DFT (PBE) gives Sn3Si in P3m1 a volumetric mass density of 4.965 g/cm3, a ⟨dNN⟩ of 2.697 Å, a length of lattice vector a of 4.476 Å, a c-axis lattice parameter of 7.407 Å and a Sn-site bond length averaged over the 4 nearest neighbours of 2.778 Å. DFT-LDA gives MgGa5P4 in R3m a volumetric mass density of 3.949 g/cm3, a ⟨dNN⟩ of 2.349 Å, a length of lattice vector a of 3.759 Å, a c-axis lattice parameter of 51.21 Å and a Mg-site bond length averaged over the 4 nearest neighbours of 2.778 Å. DFT (PBEsol) predicts that PtPd2CoSi4 in Pm has a volumetric mass density of 8.705 g/cm3, a ⟨dNN⟩ of 2.353 Å, a length of lattice vector a of 5.443 Å, a b lattice parameter of 3.422 Å, a c-axis lattice parameter of 5.931 Å and a conventional-cell β of 90.47 °. DFT (PBE) predicts that CaCu5 in P6/mmm has a volumetric mass density of 6.427 g/cm3, a ⟨dNN⟩ of 2.586 Å, a length of lattice vector a of 5.131 Å, a c-axis lattice parameter of 4.055 Å and an average first-shell bond length around the Cu site of 2.529 Å. In experiments on it, a = 5.082, c = 4.078 Å (CaCu5 type).